DFT results

According to rSCAN, hexagonal HfAgGe (P-6m2, no. 187) has a DOS within ~0.2 eV of EF of 0.528 states/eV per atom.
According to DFT-PBEsol, tetragonal YFe2Ga2C (P4/mmm, no. 123) (-1.5% biaxial strain in the (001) plane) has a DOS within ~0.2 eV of EF of 0.572 states/eV per atom, an elastic strain energy of 8.066 meV atom⁻¹ and a ⟨σ∥⟩ (tension positive) of -6.706 GPa.
At the HISS level, orthorhombic Ti2Rh4SiGe (Cmmm, no. 65) (+1.5% biaxial strain in the (001) plane) shows a DOS within ~0.2 eV of EF of 0.095 states/eV per atom, an elastic strain energy of 10.40 meV atom⁻¹ and a ⟨σ∥⟩ (tension positive) of 8.039 GPa.
At the hybrid DFT (HSE06) level, tetragonal ScInBiO2 (I4mm, no. 107) (+2.4% biaxial strain in the (001) plane) shows a DOS within ~0.2 eV of EF of 0.170 states/eV per atom, an elastic strain energy of 12.60 meV atom⁻¹ and a ⟨σ∥⟩ (tension positive) of 4.360 GPa.
According to DFT (r2SCAN), Au2HgGeTe4 (I-42m) (+0.5% uniaxial strain along [100]) has a DOS within ~0.2 eV of EF of 0.107 states/eV per atom, an elastic strain energy of 0.067 meV atom⁻¹ and an applied uniaxial stress (σ > 0 for tension) of 0.131 GPa.
At the r²SCAN+D3(BJ) level, trigonal SrSn2Ge2 (P-3m1, no. 164) shows a DOS within ~0.2 eV of EF of 0.227 states/eV per atom.
According to BEEF-vdW, Ag3Al5 (P-6m2) (remark: doubtful) has a DOS within ~0.2 eV of EF of 0.350 states/eV per atom.
At the DFT (r2SCAN) level, Cu2Al (P-3m1) shows a DOS within ~0.2 eV of EF of 0.214 states/eV per atom.